| Compound | Theory | Remark | Result |
|---|---|---|---|
| Im-3m Mo(110) on Fm-3m ThN(110) | r²SCAN+rVV10 | - | work of separation 3.06 J m-2; shortest nearest-neighbor distance across the interface 2.02 angstrom; Φ(Mo) − Φ(ThN) 1.66 eV |
| Si3Ge(112) [P-4m2] [diamond structure (110)]/boron phosphide (110) [F-43m] | r²SCAN+rVV10 | - | work of separation 2.56 J m-2; shortest nearest-neighbor distance across the interface 1.99 angstrom; interface dipole (ID) -0.59 eV |
| P21/m MoTe2(001) on C2/c Y2SiO5(10-1) | r²SCAN+rVV10 | this method failed a lab check: work of separation | work of separation 0.35 J m-2 |
| ZnO2H2(001) [P212121]/lutetium titanate (100) [Fd-3m] | r²SCAN+rVV10 | - | work of separation 1.11 J m-2; shortest nearest-neighbor distance across the interface 1.99 angstrom; interface dipole (ID) 0.52 eV |
| P6/mmm YGa2(10-11) on F-43m GaAs(110) | r²SCAN+rVV10 | this method failed a lab check: work of separation | work of separation 1.40 J m-2 |
| molybdenum monoboride (001) [I41/amd]/magnesium tantalate (100) [P42/mnm] | r²SCAN+rVV10 | this method failed a lab check: work of separation | work of separation 1.27 J m-2 |
| palladium(111) coating on tantalum(V) nitride (110) | r²SCAN+rVV10 | this method failed its lab check | work of separation 1.86 J m-2; adhesion energy Wad (capped at twice the metal's surface energy) 1.86 J m-2; angle of contact 91 degrees |
| Ti5Si4(001) [P41212]/Sr4P2O(001) [I4/mmm] | r²SCAN+rVV10 | this method failed a lab check: work of separation | work of separation 1.86 J m-2 |